DFT results

germanium (100) surface, initially bare with p(2×2) buckled dimers, with 7.8 × 10¹⁴ Cl atoms/cm² adsorbed, 1.28 nm² cell by r2SCAN+rVV10 (remark: a rebuilt layer, which a real surface needn't reach; from a provisional projection) → mean Cl-Ge ICOHP for added Cl bonded to 1 Ge -6.45 eV, avg. Cl-Ge bond order from ICOBI, added Cl on 1 Ge 0.89